Calculated properties

According to r²SCAN+U, AgVTeO6 (P-31c) has a bulk modulus of 86 GPa.

At the r²SCAN+rVV10 level, Mg3SeS2 (P-3m1, #164) shows a bulk modulus of 76 GPa.

According to r²SCAN, Cu2SiSeS2 (Cmc21) has a bulk modulus of 82 GPa.

According to r²SCAN, Y16FeW7O48 (P1, #1) has a bulk modulus of 147 GPa.

At the r²SCAN+U level, Rb2Ti4O9 (C2/m, #12) shows a bulk modulus of 75 GPa.

According to r²SCAN+U, MgFe2O(PO4)2 (Pnma) has a bulk modulus of 79 GPa.

At the r²SCAN level, Y31MoAg32 (Im-3m, #229) shows a bulk modulus of 73 GPa.

According to r²SCAN, Ta4MoC4 (I4/m, #87) has a bulk modulus of 292 GPa.

At the r²SCAN level, Fe2Co2Al7 (R-3m, #166) shows a bulk modulus of 109 GPa.

At the r²SCAN level, Pt4Si (Cmmm, #65) shows a bulk modulus of 238 GPa.

At the r²SCAN level, Mg3Al4Rh(HPO4)4(PO4)4·8H2O (P1) shows a bulk modulus of 40 GPa.

According to r²SCAN, CuPd5Se8 (F-43m) has a bulk modulus of 92 GPa.

According to r²SCAN, HfTeO5 (C2/c, #15) has a bulk modulus of 211 GPa.

At the r²SCAN+rVV10 level, HfNiBi (F-43m) shows a bulk modulus of 121 GPa.

According to r²SCAN, LiEu4B3N6 (Im-3m, #229) has a bulk modulus of 82 GPa.

According to r²SCAN+rVV10, BaYCuS3 (Cmcm) has a bulk modulus of 62 GPa.

At the r²SCAN level, BaPd2P4 (I4/mmm, #139) shows a bulk modulus of 96 GPa.

At the r²SCAN+rVV10 level, Ag3ZnF6 (P21/c, #14) shows a bulk modulus of 78 GPa.

At the r²SCAN+U+rVV10 level, NiGeTeO6 (P-31c, #163) shows a bulk modulus of 167 GPa.

According to r²SCAN, CuMgF5 (C2/c, #15) has a bulk modulus of 90 GPa.

According to r²SCAN, Mn2Rh (I4/mmm, #139) has a bulk modulus of 133 GPa.

According to r²SCAN, Sc4Ga3Si (Pmm2, #25) has a bulk modulus of 89 GPa.

At the r²SCAN+U level, CaV3O5 (P21/m, #11) shows a bulk modulus of 173 GPa.

At the r²SCAN level, SnMoO4 (I41md) shows a bulk modulus of 230 GPa.

At the r²SCAN level, MgHf3N4 (C2/m, #12) shows a bulk modulus of 246 GPa.

According to r²SCAN+rVV10, Mg2In2S5 (P3m1, #156) has a bulk modulus of 54 GPa.

At the r²SCAN+rVV10 level, SnV2O6 (P-31m, #162) shows a bulk modulus of 230 GPa.

At the r²SCAN level, HfPt5Al (P4/mmm, #123) shows a bulk modulus of 216 GPa.

According to r²SCAN+U, Na3CoO3 (P-1) has a bulk modulus of 57 GPa.

According to GGA-PBEsol, LaSnBi (Cmcm, #63) has a bulk modulus of 57 GPa.

At the r²SCAN level, Rb2NiO2 (I4/mmm, #139) shows a bulk modulus of 29 GPa.

According to r²SCAN, Pr2Pt6Ga (C2/m, #12) has a bulk modulus of 160 GPa.